Formula  System  Functional  Remark  C_Q (e²qQ/h) of ¹⁷O [MHz]  Electric field gradient asymmetry parameter
low-density a-InGaZnO4 (ρ = 5.24 g/cm³)  O atom (bonded to 2 In and 2 Zn at 1.90 to 2.17 Å), pristine, quenched model 6  r²SCAN  such values missed their lab check; a learned potential made the glass  2.03  0.55